Computed values

formula & symmetry & theory & mean nearest-neighbour distance of Al [Å] \\
\hline
Al2Ga4N2P3As & No. 1 & r²SCAN & 2.110 \\